Simulation summary

Calculations on TiTa2Si2 (P4/mbm) with MACE-MPA-0 (machine-learned potential) yield an elastic constant C44 of 171.5 GPa, a Poisson's ratio ν_H in the Hill approximation of 0.245, a polycrystalline longitudinal elastic wave velocity v_l of 6.015 km/s, a shear sound speed (polycrystalline) of 3.494 km/s and a θ_D from the mean sound velocity of 466.1 K. Calculations on Sr2HfTiSe6 (P4mm) (at a pressure of 1 GPa) with r2SCAN yield a near-Fermi-level density of states (DOS, window half-width ≈ 0.2 eV) of 0.138 states/eV per atom. Calculations on Cu2ZnVS4 (I-4) with PBEsol yield a near-Fermi-level density of states (DOS, window half-width ≈ 0.2 eV) of 0.345 states/eV per atom, a spin polarization near the Fermi level of 99.86 % and a highest spin magnetic moment among all atomic sites of 1.072 μB. Calculations on ReB3 (R-3m) with HSE06 yield a near-Fermi-level density of states (DOS, window half-width ≈ 0.2 eV) of 0.222 states/eV per atom. Calculations on Rb2SiH6 (Fm-3m) (-3% biaxial strain in the (111) plane) with r2SCAN yield a m_h* (harmonic average over directions) of 1.390 m_0, an elastic strain energy of 3.794 meV per atom and an average in-plane normal stress (+ tensile, − compressive) of -1.307 GPa. With SevenNet-l3i5 (machine-learned potential), we obtain for Sr2ZrTaO6 (Fm-3m) a lowest Γ-point phonon frequency excluding acoustic modes (imaginary reported as negative) of -135.9 cm⁻¹. With PBEsol, we obtain for Y2TiIrSi2 (P-4m2) a mean atomic volume of 18.8 Å³/atom. With HSE06, we obtain for MgHg2Pb2Te5 (Imm2) an E_f of -0.40 eV/atom. Calculations on TiVNi2Si4 (P4/mmm) (P4/mmm order with 67% unlike pairs) with PBEsol yield a mean atomic volume of 12.0 Å³/atom. Calculations on CTe2 (Pbcn) with HSE06+D3 yield a theoretical minimum vertical band gap of 1.607 eV and a m_h* (harmonic average over directions) of 0.495 m_0. With HSE06, we obtain for Ti2PtNiSi2 (R3m) (+1.2% uniaxial strain along [11-20]) an onset of the high-absorption region (α ≥ 10/μm) of 1.963 eV, a power reflection coefficient at 589 nm of 50.80 %, an optical constant n at 589 nm of 5.780, an Im(ñ) at 589 nm of 1.014, an optical constant n at 193 nm of 1.915 and an Im(ñ) at 193 nm of 2.197. Calculations on C2H2Cl4 (P21/c) with HSE06+D3(BJ) yield a theoretical VBM–CBM gap of 6.85 eV. With HSE06, we obtain for BaCa3S4 (Cmmm) a theoretical minimum vertical band gap of 3.239 eV. With r2SCAN+rVV10, we obtain for MoSe2 (R-3m) an E_f of -0.50 eV/atom. Experiment gives MoSe2 (P63/mmc) a formation enthalpy of -234.4 kJ/mol (298 K, fluorine combustion calorimetry). Calculations on Ru6PtNi2 (P-3m1) with PET-OMat-S (machine-learned potential) yield an E_f of 0.12 eV/atom. Calculations on In4SnSb2Se (I-42m) with HSE06 yield a theoretical minimum vertical band gap of 0.189 eV. With PBEsol, we obtain for Lu8O8H7F (R3m) (at 15 GPa) a conduction-band effective mass of 0.82 m_0. With SCAN, we obtain for Si2CO6 (C222) (remark: doubtful: it includes the strain energy of another functional's geometry) an E_f of -2.31 eV/atom. Calculations on SrPd3B (Imma) with HSE06 yield a theoretical VBM–CBM gap of 0.00 eV. With r2SCAN+D3(BJ), we obtain for As2Se3 (P-3m1) a lattice parameter a of 3.755 Å, a lattice parameter c of 9.509 Å, a D_calc of 5.532 g cm⁻³ and a mean nearest-neighbor separation of 2.648 Å. Experiment gives As2Se3 (amorphous) a density of 4.55 g/cm³. With r2SCAN, we obtain for TiMoTaC3 (P3m1) (at a pressure of 12 GPa) a volumetric strain of -3.518 %. With r2SCAN, we obtain for BaPbNCl (Pmm2) (at a pressure of 6 GPa) a near-Fermi-level density of states (DOS, window half-width ≈ 0.2 eV) of 0.209 states/eV per atom and a Fermi velocity averaged over the Fermi surface of 4.477 10⁵ m/s. With GFN1-xTB (tight binding), we obtain for Si4Ge3Sn (Pmm2) (+4.5% (010) biaxial strain) a theoretical VBM–CBM gap of 0.00 eV. With HSE06, we obtain for ZnMoF6 (P4/mmm) (ordered P4/mmm structure with 67% unlike-atom pairs) a magnetic moment of 0.25 μB/atom.